{"formula": "bare Cu(111) substrate", "case": "ordered monolayer of the sulfonic acid C4H10O3S (R-SO3H → RSO3* + ½ H2, R = butyl)", "xc": "optB88-vdW on rev-vdW-DF2 geometries", "remark": "this kind of calculation missed its lab check", "energetically most favorable coverage on a per-molecule basis (out of 3.64, 4.55 and 5.21) [molecules/nm²]": 4.55}
{"formula": "adsorbate-free monoclinic HfO2(-111) surface", "case": "ordered monolayer of the thiol C7H8S (R-SH → RS* + H*, R = benzyl, H* on a surface anion)", "xc": "optB88-vdW on rev-vdW-DF2 geometries", "remark": "this kind of calculation missed its lab check; at one density or more, protons moved, so the layer isn't quite the equation's product", "packing density with the lower energy per molecule (2.29 vs. 4.58) [molecules/nm²]": 2.29}